DFT results

formula & space group & case & functional & remark & directionally averaged hole effective mass (harmonic mean) [m_0] \\
\hline
orthorhombic Mg1 N1 O1 Sc1 & Pbcm, orthorhombic & at 1.5 GPa & TASK & doubtful & 0.512 \\
C2As2F12N2Te4 & P21/c & at 2 GPa & r²SCAN+D3(BJ) & doubtful & 2.704 \\
orthorhombic C₄H₃F₂N & Pbca, orthorhombic & - & rVV10 & doubtful & 2.869 \\
LuAlH6 & R-3m & - & r²SCAN+D4 & doubtful & 0.463 \\